Computed values

V2Mn4Ga3 [P-3m1, #164] by DFT (r2SCAN) => nearest neighbours (Mn–Ga) 2.54 Å, nearest neighbours (V–Mn) 2.59 Å
Rb2AuSbS4 [Pbcm, #57] by r2SCAN+rVV10 => nearest neighbours (Au–S) 2.29 Å, nearest neighbours (Sb–S) 2.31 Å, nearest neighbours (Rb–S) 3.31 Å
MoAl6 [Cmcm, #63] by DFT (r2SCAN) => nearest neighbours (Al–Al) 2.52 Å, nearest neighbours (Mo–Al) 2.56 Å
CaLa4Si3O13 [P63, #173] by DFT (r2SCAN) => nearest neighbours (Si–O) 1.62 Å, nearest neighbours (La–O) 2.32 Å, nearest neighbours (Ca–O) 2.37 Å